First-principles data

Within HSE06, NaLaS2 (No. 166) is found to have a computed E_gap of 3.34 eV.